Computed values

Rb3CrI5Cl (Amm2, no. 38), transition: Néel
functional: PBE linear response, Monte Carlo
Néel point calculated by the linear-response method: 24 K

LaCuO3 (Pm-3m, no. 221)
functional: r2SCAN linear response, Monte Carlo
Néel point calculated by the linear-response method: 648 K

BaFe2S4 (I422, no. 97)
functional: r2SCAN linear response, Monte Carlo
Néel point calculated by the linear-response method: 491 K

Sr3Co2O6 (Imm2, no. 44)
functional: r2SCAN linear response, Monte Carlo
Néel point calculated by the linear-response method: 351 K